Computed values

SrMnPu2N4 (Cmcm) by DFT (r2SCAN) → N 2p electron count per atom (filled states) 4.1, occupied N 2p band center relative to the valence band maximum -3.07 eV